Computed values

Mg3Cd3S2Se4 [Cm], neutral Mg vacancy (site 2 of 3), 36-atom cell / TASK / theoretical largest gap near E$_{F}$: 3.097 eV / theoretical E$_{gap}$ (HOMO-LUMO): 0.000 eV